At the LAK ΔSCF on r²SCAN geometries level, an O atom (neighbours Ga at 1.86 Å (which has 4 O), Ga at 1.87 Å (4 O), In at 2.17 Å (5 O); 2.55 Å from the defect) at an O vacancy (charge +2; the missing O was bonded to 3 In and 1 Ga; nearest metals In at 2.0 Å, In at 2.2 Å, Ga at 2.4 Å, In at 2.8 Å and Zn at 3.6 Å) in InGaZnO4 (amorphous, low density, 4.75 g/cm³) (remark: not checked against measurements; a learned potential made the glass; includes a lasting rearrangement of the glass; without the cell's charged background, about 0.2 eV higher per unit of positive charge) shows a core-level O 1s binding-energy shift (relative to its element's mean in the defect-free film) of 0.61 eV.
According to LAK ΔSCF on r²SCAN geometries, an O atom (neighbours Ga at 1.85 Å (which has 4 O), Ga at 1.95 Å (5 O), In at 2.10 Å (5 O); 2.66 Å from the defect) at an O vacancy (charge 0; the missing O was bonded to 3 In and 1 Ga; nearest metals Ga at 1.6 Å, In at 1.8 Å, In at 2.6 Å, In at 2.7 Å and Ga at 3.2 Å) in amorphous phase of In-Ga-Zn-O with 1:4:1 cation stoichiometry (remark: not checked against measurements; a learned potential made the glass) has a core-level O 1s binding-energy shift (relative to its element's mean in the defect-free film) of 0.11 eV.
At the r²SCAN ΔSCF level, a tin-for-hafnium substitution neighboring lithium at an interstitial site in monoclinic HfO2 (P21/c) (charge +1, atom: O with 1 Li at 2.02 Å, 1 Sn at 2.15 Å and 3 Hf at 2.25 to 2.37 Å, 2.0 Å from the defect) (remark: such values missed their lab check) shows a core-level O 1s binding-energy shift (relative to the same site in the perfect crystal) of 0.39 eV, a core-level O 1s binding-energy shift (relative to the mean over O's sites in the perfect crystal) of 0.64 eV, an initial-state part of the O 1s shift (relative to the same site in the perfect crystal) of 0.55 eV and a final-state (screening) part of the O 1s shift (relative to the same site in the perfect crystal) of -0.16 eV.
According to PBEsol ΔSCF on HSE06 geometries, an O atom (bonded to 2 Si at 1.61 to 1.62 Å with an angle of 136°; 3.6 Å from the defect's centre; 0.3 Å into the Si from the interface) at B on Si's site with added H (charge 0; 3.5 Å into the Si from the interface) in a stack of SiO2-on-silicon system with (001) substrate orientation (remark: atoms' shifts narrowly missed their lab check; one small model of the interface) has a core-level O 1s binding-energy shift (relative to the same atom without the defect) of 0.08 eV, an initial-state part of the O 1s shift (relative to the same atom without the defect) of 0.07 eV and a final-state (screening) part of the O 1s shift (relative to the same atom without the defect) of 0.01 eV.
At the PBEsol ΔSCF on r²SCAN+rVV10 geometries level, a surface O atom (bonded to 2 La, and to Ta of the adsorbate; 0.2 Å above the adsorbate-free surface's top heavy atom) beside the adsorbed product of the step O-H* + TaCl5 → O-TaCl4* + HCl on hydroxylated hexagonal La2O3(0001), with 10.0 OH per nm² (coverage 0.83 per nm²) (remark: its lab check passed, but had no case like this; one of several forms of this termination; the surface is metastable, as it has a lower form; the substrate's O line converged slowly; the product may have lower forms; a little less sure, as it converged slowly) shows a core-level O 1s binding-energy shift (relative to the substrate's own line) of 3.40 eV.
At the HSE06 ΔSCF level, an O atom (bonded to 2 In at 2.06 to 2.32 Å and 1 Hf at 2.21 Å; 2.3 Å from the defect's centre; 1.2 Å into the amorphous In2O3 from the interface) at an O vacancy with 2 N in place of 2 O beside it (charge +2; 0.6 Å into the amorphous In2O3 from the interface) in a stack of amorphous HfO2 on amorphous In2O3 (remark: atoms' shifts narrowly missed their lab check; one small model of the interface; includes a wider rearrangement of the stack) shows a core-level O 1s binding-energy shift (relative to the mean line inside the amorphous In2O3 without the defect) of 0.37 eV.
According to r²SCAN ΔSCF, an O atom (neighbours Ga at 1.85 Å (which has 5 O), In at 2.17 Å (6 O), In at 2.23 Å (7 O), Zn at 2.46 Å (5 O); 2.44 Å from the defect) at interstitial H (charge -1; as H on metal; nearest metals Zn at 1.6 Å, In at 1.9 Å, Ga at 2.8 Å, In at 2.9 Å and Ga at 3.0 Å) in amorphous In-Ga-Zn oxide (In:Ga:Zn = 4:1:1) (remark: not checked against measurements; a learned potential made the glass; usually not the lowest form at this charge; includes a lasting rearrangement of the glass; without the cell's charged background, about 0.2 eV higher per unit of positive charge) has a core-level O 1s binding-energy shift (relative to its element's mean in the defect-free film) of -0.89 eV.
According to HSE06 ΔSCF, an O atom (bonded to 1 Si at 1.61 Å, 1 Zr at 2.17 Å and 1 Hf at 2.49 Å; 2.9 Å from the defect's centre; 0.2 Å into the amorphous SiO2 from the interface) at an O vacancy with added Cl (charge 0; spin moment 1 μB; 0.6 Å into the orthorhombic Hf0.5Zr0.5O2 from the interface) in a stack of o-phase Hf0.5Zr0.5O2(100) on an amorphous SiO2 layer (remark: atoms' shifts narrowly missed their lab check; one small model of the interface; the alloy is an ordered stand-in; the mean of any spin-split line; includes this model's interface dipole) has a core-level O 1s binding-energy shift (relative to the mean line inside the orthorhombic Hf0.5Zr0.5O2 without the defect) of 0.48 eV.